At the harmonic transition-state theory on optB88-vdW//rev-vdW-DF2 level, H elimination from cyclo[CH2CH2CH2CHCHCH]* on W(110) to give chd* + H* (chd: 1,3-cyclohexadiene) (remark: the same calculation in rev-vdW-DF2 missed its lab check on barriers) shows a log10 of the forward rate constant in s⁻¹ (200 °C) of 10.2, a log10 of the forward rate constant in s⁻¹ (300 °C) of 10.7, a log10 of the forward rate constant in s⁻¹ (400 °C) of 11.0 and a log10 of the backward rate constant in s⁻¹ (300 °C, per site at unit coverages) of 5.8.
At the optB88-vdW//rev-vdW-DF2 level, *SiBr2Cl2 → *SiBrCl2 + *Br on t-MoSi2(112) (tetragonal phase, Si-terminated) (remark: the same calculation in rev-vdW-DF2 missed its lab check) shows an activation barrier from the adsorbed reactant of 0.41 eV and an energy of the transition state relative to the gas-phase reactant of -0.19 eV.
According to r2SCAN ΔSCF, an O atom (neighbours Ga at 1.97 Å (which has 5 O), Zn at 2.12 Å (5 O), In at 2.19 Å (5 O), In at 2.23 Å (6 O)) in amorphous In-Ga-Zn oxide (In:Ga:Zn = 4:1:1) (defect-free, quenched sample 4) (remark: not checked against measurements; a learned potential made the glass) has a core-level O 1s binding-energy shift (relative to its element's mean in the defect-free film) of 0.13 eV.
According to BEEF-vdW on rescaled rev-vdW-DF2 geometries, the Si-terminated NbSi2(10-12) surface with one Si atom at 0.4 Å depth replaced by I (I does not stay on-site when relaxed) (remark: the same calculation in rev-vdW-DF2 missed its lab check on pure metals) has a substitution energy (I taken from gaseous HI minus ½ H2, Si returned to solid Si) of -1.18 eV and a segregation energy (from the like site 4.1 Å deep, negative if this site is favored) of -4.55 eV.
According to r²SCAN, SiC in P6_3mc, hexagonal (4H structure, tensile strain applied along [2-1-10], other strain components free to relax) has a volume change (at 1% tensile strain) of 0.7 %, a volume change (at 2.5% tensile strain) of 1.8 %, a volume change (at 5% tensile strain) of 3.5 %, a volume change (at 7.5% tensile strain) of 5.3 %, a volume change (at 10% tensile strain) of 6.9 % and a volume change (at 12.5% tensile strain) of 8.5 %.
At the B2GP-PLYP-D3(BJ)//ωB97X-D3(BJ) level, ion-pair production in the gas phase (e + GeHBr3 → GeHBr2⁺ + Br⁻ + e) (remark: not checked against measurements) shows a thermochemical threshold energy at 0 K of 7.94 eV.
At the transition-state theory on optB88-vdW//r2SCAN+rVV10 level, tetrakis(tert-butoxo)hafnium adsorbed on a full inhibitor layer of bis(dimethylamino)dimethylsilane (bound by SiMe2(NMe2)2 → SiC6H17N2* + ½ H2; 1.9 per nm²), less one molecule per cell, on clean ruthenium (0001) surface (1.57 nm² supercell, gas pressure 10 Pa) (remark: not checked against measurements; with estimated vibrations) shows a log10 of the equilibrium fractional coverage by the intact molecule, ignoring reactions (250 °C) of -1.5.
At the r2SCAN+rVV10 level, a substrate-free HfO2 film with a thickness of 2 cation layers, cut parallel to the (111) plane of the polar Pca21 crystal ([001] polar axis, fluorine replacing oxygen 2 for 1, 4 O replaced per 45 Å² on each face, face polarity from the unrelaxed cut) (remark: not checked against measurements; the film left that phase as it relaxed, and what it became depends on the search; the phase may yet survive in DFT) shows an excess stress per face along the cell's 7.11 Å edge (positive if tensile) of -1.37 N/m, an excess stress per face perpendicular to the cell's 7.11 Å edge (positive if tensile) of 0.48 N/m and a magnitude of the shear excess stress per face along the cell's 7.11 Å edge of 0.10 N/m.